First-principles data

Task: estimate the r²SCAN result for a Ga atom (bonded to 5 O; 3.67 Å from the defect) at interstitial H (charge -1; as H on metal; nearest metals Ga at 1.6 Å, Ga at 2.1 Å, Ga at 2.5 Å, Ga at 3.0 Å and Ga at 3.7 Å) in amorphous Ga-Zn oxide (Ga:Zn = 5:1) (remark: not checked against measurements; a learned potential made the glass; usually not the lowest form at this charge; includes a lasting rearrangement of the glass; without the cell's charged background, about 0.2 eV higher per unit of positive charge; with the core hole its sign may differ).
Answer: ΔEB(Ga 1s, initial state) with respect to the pristine-film Ga average 0.37 eV and defect-induced initial-state shift in the Ga 1s binding energy of the same atom 0.06 eV

Task: estimate the rev-vdW-DF2 result for the reaction Al(CH3)I* → Al(CH3)* + I* on Cu(111) (remark: this method missed its lab check; a bond is so stretched that an adsorbate may be little more than its pieces).
Answer: ETS − EIS, with the adsorbed reactant as initial state 0.06 eV

Task: estimate the harmonic transition-state theory on r2SCAN+rVV10//rev-vdW-DF2 result for the dissociation of adsorbed CH₃OH into adsorbed CH₂OH and H on Ru(101̄5) at an EtCp precoverage of 1.8 nm⁻² (slab area 1.69 × 10⁻¹⁴ cm² per cell) (remark: the same calculation in rev-vdW-DF2 missed its lab check on clean surfaces' barriers; any barrier to entering the layer is left out).
Answer: log10 of the reactive sticking coefficient at 300 °C, neglecting site blocking by the layer -0.4

Task: estimate the binary-encounter-Bethe (BEB) theory on Hartree-Fock orbitals with an ωB97M-V threshold result for gaseous PH(NEt2)2 (name: bis(diethylamino)phosphine) (remark: this method missed its lab check).
Answer: peak value of the total electron ionisation cross-section Q_ion 29.2 Å²

Q: What does PBEsol give for polar orthorhombic Hf₀.₅Zr₀.₅O₂ (space group 29) with cation-site Ba at 3.12% and compensating O vacancies on 1.56% of the O sublattice (film orientation (001), biaxial strain -2%, one Zr₁₆Hf₁₅BaO₆₃ SQS, switching path: uniform, via Pbcm, oxygen through the cation planes) (remark: the same calculation in r2SCAN+rVV10 missed its lab check; real films switch at far lower fields)?
A: The intrinsic Ec from the steepest slope of the path (forward) is 17.8 MV/cm and the intrinsic Ec from the steepest slope of the path (backward) is 20.1 MV/cm.

Q: What does HSE06 give for an O vacancy with added N near the interface of Al2O3 on GaN(0001) (0.8 Å into the amorphous Al2O3 from interface 1, the Ga face, (0001), of GaN against Al2O3) (remark: one site in one model; a lower structure may be missing; not checked against measurements)?
A: The binding energy relative to an isolated N atom (positive if bound) with the Fermi level at the valence band maximum of GaN is 1.97 eV and the Eb vs. free N atom (EF = Ev + Eg/2 in GaN, > 0 if bound) is 4.48 eV.

Task: estimate the r²SCAN result for an O atom (bonded to 2 In and 1 Ga; to 2 In, 1 Ga and 1 Zn without the defect; 3.36 Å from the defect) at an O vacancy with one H 4.8 Å away (charge -1; as H on metal; the missing O was bonded to 1 In and 2 Zn; the metals nearest to the vacant site are In at 1.4 Å, Zn at 2.0 Å, Zn at 2.5 Å, Zn at 3.1 Å and Zn at 3.3 Å) in amorphous indium gallium zinc oxide with an atomic ratio of In:Ga:Zn = 1:1:2 (remark: not checked against measurements; a learned potential made the glass; metals trap two of the electrons, and in HSE06 such forms are almost never as stable as charge +1; without the cell's charged background, about 0.2 eV higher per unit of positive charge; with the core hole its sign may differ).
Answer: ΔEB(O 1s, initial state) with respect to the pristine-film O average 0.36 eV and defect-induced initial-state shift in the O 1s binding energy of the same atom -0.53 eV

Q: What does optB88-vdW//rev-vdW-DF2 give for Ir(EtCp)(chd) adsorbed on Ir(211) precovered with 7.7 CO per nm² (1.82 nm² cell, chd: 1,3-cyclohexadiene) (remark: the same calculation in rev-vdW-DF2 missed its lab check on clean surfaces; an adsorbate's ring lies on the surface, and has nearly left its metal)?
A: The adsorbate binding energy (negative = attractive) is -2.32 eV and the change in E_ads with respect to the pristine surface (positive = less strongly bound) is 2.52 eV.

Q: What does ωB97M-V/SMD//B3LYP-D4 give for intermediate 2 of the aqueous TiF₃-OTi(OH)₃ + HCl reaction (Ti-O bond breaking, cluster model of TiO₂) (3 further explicit waters, etchant at 1 mol/L, its parts already together, a path on which the metal first binds the new group; at this point: with the bond whole and a new group other than water on the metal) (remark: a structure keeps a stray imaginary mode)?
A: The Ti-O Wiberg bond order (bond to the leaving group) is 0.51 and the WBI(Ti–Cl, new bond) is 0.77.

Q: What does DD-r2SCAN + one-dimensional multiphonon theory with HSE06 coupling give for a N-on-O substitution (NO) in anatase titanium dioxide in I4₁/amd (spin state with total moment 0 μB for defect charge +5 and 1 μB for defect charge +4) (remark: it has rearranged away from the named sites; one charge is never the lowest (negative U); from an extrapolated curve; other routes probably dominate; such values missed their lab check badly, and real capture can be far faster)?
A: The electron capture cross-section σn at 300 K via direct multiphonon emission, defect charge q = +5 before capture is 9.4e-15 cm².

Task: estimate the DD-r2SCAN result for a Mg-on-Ge substitution (MgGe) in alpha-quartz germanium dioxide in P3₁21 (spin magnetic moments of 0 and 1 μB in charge states 0 and -1, respectively, metastable in charge state 0) (remark: it has rearranged away from the named sites; a lower electronic state was found; one vibration describes it poorly; from an extrapolated curve; such barriers missed their lab check, and real ones can be far lower).
Answer: ΔEb for electron capture, q = 0 (classical, from potential energy curves along the configuration coordinate) 0.00 eV, Marcus-theory energy barrier to electron capture, initial charge 0 0.04 eV and nonradiative hole capture barrier in the Marcus approximation, charge state -1 before capture 0.10 eV

Q: What does DD-r2SCAN + one-dimensional multiphonon theory with HSE06 coupling give for a Rh-on-Ga substitution (RhGa) in gallium phosphide (GaP) (spin state with total moment 1 μB for defect charge +1 and 0 μB for defect charge 0) (remark: the spin is unsure; a lower electronic state was found; the carrier changes its orbital on the way; from an extrapolated curve; such values missed their lab check badly, and real capture can be far faster)?
A: The direct multiphonon hole capture cross-section at 300 K, charge state 0 is 3.5e-16 cm².

Task: estimate the ωB97M-V/SMD//B3LYP-D4 with 12 explicit outer waters result for the [Bi(HSO₄)(H₂O)₇]²⁺ complex in water (dodecahedral, singlet, ligand bound by 1 sulfuryl O, protonated at sulfuryl O; ligand, in any protonation state: sulfate).
Answer: sum of IAO charges on the outer-shell water molecules 0.68 e

Task: estimate the PBEsol at r2SCAN's lattice result for a Si–C defect pair (SiAl–CAs) in aluminum arsenide (AlAs) (charge 0, C3v symmetry, local vibrational mode: the 2nd highest of 5 found about its light atoms, 2-fold degenerate) (remark: further local modes may be missing).
Answer: vibrational wavenumber in the harmonic approximation using a cell with 64 sites and a single k point 560 cm⁻¹

Task: estimate the r2SCAN+rVV10//rev-vdW-DF2 result for the reaction MoCp(CO)2(NO)(g) + 1/2 CH3CH(CH3)OH(g) → Mo(s) + 1/2 CpH(g) + 1/2 CH3C(CH3)O(g) + 5/8 CH2CHCCH(g) + 3/2 CO2(g) + 1/2 HCN(g) + 1/4 N2(g) (remark: this method missed its lab check, putting depositions too far uphill).
Answer: ΔEel for the reaction 0.92 eV, Gibbs free energy of reaction at 200 °C and 1 bar partial pressure of each gas -0.94 eV, Gibbs free energy of reaction at 300 °C and 1 bar partial pressure of each gas -1.30 eV and Gibbs free energy of reaction at 400 °C and 1 bar partial pressure of each gas -1.65 eV

Q: What does r2SCAN with semicore states give for an O atom (bonded to 2 In and 1 Zn at 2.03 to 2.11 Å) in amorphous indium zinc oxide with an atomic In:Zn ratio of 2:1 (undefected host, quenched structure no. 3) (remark: such values missed their lab check; a learned potential made the glass)?
A: The ¹⁷O quadrupole coupling constant (C_Q) is 5.27 MHz.

Task: estimate the r2SCAN+rVV10//rev-vdW-DF2 result for Al(CH₃)₂Cl on θ-CuAl₂(001), Al-terminated, precovered with hfac at 2.2 nm⁻² (1.83 nm² cell, hfac: hexafluoroacetylacetonate) (remark: the same calculation in rev-vdW-DF2 missed its lab check on clean surfaces; the layer rearranges into a lower form than its reference; the layer has a lower arrangement that the search missed; the search may have missed a lower arrangement of the layer; the clean surface's cell may differ in width; it binds differently on the clean surface).
Answer: change in E_ads with respect to the pristine surface (positive = less strongly bound) 0.21 eV

Task: estimate the HSE06 (relaxed in HSE06) + transition-state theory with r2SCAN prefactors result for interstitial H in amorphous In-Ga oxide (In:Ga = 1:2) (180-atom sample no. 1) (remark: a learned potential made the glass; the activation energy is too high, to judge by measurements).
Answer: lg(D / cm² s⁻¹) at 100 °C, Fermi level at EC, with trapping at charge -1 -19.1, lg(D / cm² s⁻¹) at 200 °C, Fermi level at EC, with trapping at charge -1 -15.4, lg(D / cm² s⁻¹) at 300 °C, Fermi level at EC, with trapping at charge -1 -13.1 and lg(D / cm² s⁻¹) at 400 °C, Fermi level at EC, with trapping at charge -1 -11.4

Task: estimate the r2SCAN with half a core hole result for an O atom (neighbours Ga at 1.88 Å (which has 5 O), Ga at 1.88 Å (5 O), Ga at 1.97 Å (5 O)) in amorphous indium gallium oxide with an atomic In:Ga ratio of 1:5 (undefected host, quenched structure no. 4, broadening width 1 eV, energies corrected to reproduce the experimental peak in ZnO) (remark: such values missed their lab check; a learned potential made the glass).
Answer: X-ray absorption onset E_onset at the O K edge (0.25 Mb criterion) 532.73 eV, centroid energy of the O K-edge absorption spectrum between 528 and 548 eV 539.44 eV, E_peak (O K-edge XAS, peak 1 of 3) 535.5 eV, position of the 2nd of 3 oxygen K-edge absorption peaks 539.8 eV and hν at O K-edge XAS peak 3 of 3 543.7 eV

Q: What does r²SCAN give for a Si–N defect pair (SiHf–NO) in ordered Hf₀.₅Zr₀.₅O₂ in Pc (polar ortho. phase, Hf and Zr (001) planes stacked alternately, O site of coordination number 4, net charge +2, C1 defect symmetry)?
A: The N–O bond length at the defect is 1.371 Å, the ⟨d(Si–O)⟩ over 3 O neighbors of the defect Si is 1.649 Å and the total spin magnetic moment is 1 μB.

Q: What does r2SCAN molecular dynamics give for a recoiling O atom in HfO2 (monoclinic baddeleyite structure, axes a < b < c, β = 99°, bonded to 3 Hf, 192-atom cell at 0 K, kicked about 3° off [001], 69° from pointing at a bonded neighbour, on a line that passes 1.0 Å from the O atom 2.6 Å ahead, one trajectory after a recoil of 24.8 eV) (remark: may be off, as a trajectory didn't conserve energy well)?
A: The E_pot(t = 28 fs) − E_pot(perfect crystal) is 12.59 eV, the E_pot(t = 42.11 fs) − E_pot(perfect crystal) is 16.34 eV, the E_pot(t = 63.14 fs) − E_pot(perfect crystal) is 17.64 eV, the E_pot(t = 95 fs) − E_pot(perfect crystal) is 18.45 eV, the E_pot(t = 141.18 fs) − E_pot(perfect crystal) is 14.12 eV and the E_pot(t = 210.24 fs) − E_pot(perfect crystal) is 13.83 eV.

Task: estimate the LAK on r2SCAN geometries result for an O atom (bonded to 2 In and 1 Ga; to 3 In and 1 Ga without the defect; 2.95 Å from the defect) at an O vacancy (charge +2; the missing O was bonded to 1 In and 2 Ga; nearest metals Ga at 2.6 Å, In at 2.7 Å, In at 2.9 Å, Ga at 2.9 Å and Ga at 3.5 Å) in amorphous In-Ga oxide (In:Ga = 2:1) (remark: such values missed their lab check; a learned potential made the glass; includes a lasting rearrangement of the glass).
Answer: ¹⁷O quadrupole coupling constant (C_Q) 4.77 MHz

Q: What does PBEsol ΔSCF on HSE06 geometries give for an As atom (bonded to 1 Si at 2.52 Å, 1 Ga at 2.59 Å and 2 In at 2.63 to 2.67 Å; bonded to the added Si; 1.9 Å into the In0.5Ga0.5As from the interface) at a Ga dangling bond (backed by two As and one O) with Si in place of the Ga (charge +1; spin moment 1 μB; 0.5 Å into the In0.5Ga0.5As from the interface) in a stack of Al2O3 on cation-terminated In0.5Ga0.5As(001) (remark: atoms' shifts narrowly missed their lab check; one small model of the interface; the alloy is an ordered stand-in; the defect has rebonded away from its first site)?
A: The initial-state (IS) core-level shift ΔEIS of As 3d, with the mean binding energy inside the defect-free In₀.₅Ga₀.₅As taken as zero is 0.58 eV and the final-state contribution to the As 3d binding-energy shift relative to the mean line inside defect-free In₀.₅Ga₀.₅As is -0.11 eV.

Task: estimate the r2SCAN on HSE06 geometries result for a Cr-on-Si substitution (CrSi) in disilicon dinitride oxide (Si₂N₂O) in Cmc2₁ (charge +1, spin 1/2, about C1 symmetry, nucleus: N with 1 Cr at 1.75 Å and 2 Si at 1.77 Å, 1.75 Å from the atom with the most spin).
Answer: ¹⁴N nuclear quadrupole coupling constant 0.41 MHz and spin density integrated over the atom's Voronoi cell -0.067 electrons